{"formula": "Sr3Ir4Ga4", "sg": "I-42m", "xc": "DFT (PBEsol)", "density of electronic states g(E) within roughly 0.4 eV on either side of the Fermi level [states/eV per atom]": 0.561}
{"formula": "SnGe5Si8", "sg": "Imm2", "case": "phosphorus at the germanium position (PGe) (site 3 of 5), 1 in 10", "xc": "DFT (PBEsol)", "remark": "doubtful", "ΔE_sub [eV]": 0.34}
{"formula": "plutonium oxyfluoride", "sg": "P4/nmm", "case": "(100) face, 5.9 Å film", "xc": "HSE06 hybrid DFT", "net magnetization [μ_B/atom]": 1.67}
{"formula": "SrNi2Ga2", "case": "thin (101)-oriented layer, about 12 Å thick (on the ordered crystal's own axes), with Si for the outermost Ga", "xc": "HISS+SOC", "density of electronic states g(E) within roughly 0.2 eV on either side of the Fermi level [states/eV per atom]": 0.282}
{"formula": "LaSnSe", "sg": "P4/nmm", "case": "(100) face, 8.4 Å film", "xc": "r2SCAN meta-GGA", "remark": "doubtful", "work function [eV]": 4.10}
{"formula": "La2PbI2", "sg": "P-3m1", "case": "freestanding sheet, 2 layers", "xc": "r2SCAN+rVV10", "calculated energy band gap [eV]": 0.45}
{"formula": "NpSeO5", "sg": "P2_1/m", "case": "freestanding sheet, 2 layers", "xc": "r2SCAN+D3(BJ)", "IP [eV]": 6.58}
{"formula": "niobium trisulfide-I", "case": "zirconium at the niobium position (ZrNb) (site 2 of 2), 12.5% Zr", "xc": "r2SCAN+D3(BJ)", "unit-cell parameter a [Å]": 4.974, "b lattice parameter [Å]": 6.781, "cell length c [Å]": 9.089, "⟨d⟩ from the doped site to its 8 NNs [Å]": 2.622, "lattice volume change on a per-atom basis [%]": -0.189}
{"formula": "Ag2NiO2", "sg": "R-3m", "case": "nitrogen at the oxygen position (NO), 25% N", "xc": "DFT (PBEsol)", "unit-cell parameter a [Å]": 2.845, "cell length c [Å]": 24.78, "⟨d⟩ from the doped site to its 3 NNs [Å]": 1.891, "lattice volume change on a per-atom basis [%]": -1.170}
{"formula": "Ta4Nb4Mo", "case": "thin (110)-oriented layer, about 14 Å thick (on the ordered crystal's own axes), with V for the outermost Nb", "xc": "HSE06 hybrid DFT", "work function [eV]": 4.60}
{"formula": "Si2CN4", "sg": "Pc", "case": "palladium at the silicon position (PdSi), 1 in 8", "xc": "SCAN", "remark": "doubtful: it includes the strain energy of another functional's geometry", "ΔE_sub [eV]": 7.67}
{"formula": "Ta2NiRh3", "sg": "C2", "xc": "DFT (PBEsol)", "heat of formation [eV per atom]": -0.39}
{"formula": "Zr2PtPd", "sg": "Pmn21", "xc": "LAK", "density of electronic states g(E) within roughly 0.4 eV on either side of the Fermi level [states/eV per atom]": 0.709}
{"formula": "KLiMgO2", "sg": "C2/m", "case": "(110) face, 9.5 Å film", "xc": "HSE06 hybrid DFT", "IP [eV]": 4.41}
{"formula": "CsAuZnTe2", "sg": "Cmme", "xc": "DFT (PBEsol)", "bulk modulus [GPa]": 19}
{"formula": "PtPdCu2", "sg": "Fm-3m", "case": "(110) face, 8.4 Å film", "xc": "DFT (PBEsol)", "work function [eV]": 5.33}
{"formula": "Cs2BaThS4", "sg": "P2/m", "case": "neutral cesium vacancy (VCs) (site 1 of 2), 32-atom cell", "xc": "DSH", "remark": "doubtful", "total magnetic moment per cell [Bohr magnetons]": 1}
{"formula": "Sr3Pt4Zn4", "sg": "Immm", "case": "neutral Zn vacancy (3-fold site), 33-atom cell, from the pure elements", "xc": "GAM", "remark": "doubtful: it includes the strain energy of another functional's geometry", "ΔE_f [eV]": 0.70}
{"formula": "Al7P3AsSb3", "sg": "R3m", "case": "sulfur at the phosphorus position (SP) (site 2 of 3), 1 in 9", "xc": "r2SCAN meta-GGA", "remark": "doubtful", "total magnetic moment per cell [Bohr magnetons]": 0.250, "maximum spin magnetic moment on a single atom [Bohr magnetons]": 0.012}
{"formula": "plutonium(III) oxysulfide", "sg": "P-3m1", "case": "nitrogen at the sulfur position (NS), 1 in 6", "xc": "DFT (PBEsol)", "total magnetic moment per cell [Bohr magnetons]": 59, "maximum spin magnetic moment on a single atom [Bohr magnetons]": 4.164}
{"formula": "Pd3Au4Bi", "sg": "I4/mmm", "case": "neutral palladium vacancy (VPd) (next to 8 Au and 4 Bi), 32-atom cell, from the pure elements", "xc": "MACE-MPA-0 (machine-learned potential)", "ΔE_f [eV]": 0.35}
{"formula": "Ba2La4As3N2", "sg": "I4/mmm", "case": "(101) surface, 14.3 Å film", "xc": "DFT (PBEsol)", "density of electronic states g(E) within roughly 0.2 eV on either side of the Fermi level [states/eV per atom]": 0.271}
{"formula": "cinnabar mercury telluride", "case": "vanadium at the mercury position, 1 in 12", "xc": "PBEsol+SOC", "total magnetic moment per cell [Bohr magnetons]": 2.999, "maximum spin magnetic moment on a single atom [Bohr magnetons]": 2.478, "maximum absolute local orbital moment [Bohr magnetons]": 0.050}
{"formula": "MgTl2Cl4", "sg": "C2/m", "case": "(001) face, 15.1 Å film", "xc": "MS0", "electron affinity [eV]": 2.50}